First-principles data

oxygen vacancy in amorphous In–Ga–Zn–O (In:Ga:Zn = 10:1:1), mean of the samples
functional: HISS + transition-state theory with r²SCAN prefactors
remark: a learned potential made the glass; not checked against measurements
log10 of the effective defect diffusivity in cm²/s at 100 °C, Fermi level at the conduction band minimum, including trapping at charge 0: -21.0
log10 of the effective defect diffusivity in cm²/s at 200 °C, Fermi level at the conduction band minimum, including trapping at charge 0: -17.0
log10 of the effective defect diffusivity in cm²/s at 300 °C, Fermi level at the conduction band minimum, including trapping at charge 0: -14.4
log10 of the effective defect diffusivity in cm²/s at 400 °C, Fermi level at the conduction band minimum, including trapping at charge 0: -12.5

interstitial H in non-crystalline In2O3, number of atoms: 180, sample index: 3
functional: r²SCAN + transition-state theory
remark: a learned potential made the glass; the activation energy is too high, to judge by measurements
log10 of the defect diffusion coefficient in cm²/s for charge state +1 at 100 °C: -18.0
log10 of the defect diffusion coefficient in cm²/s for charge state +1 at 200 °C: -14.7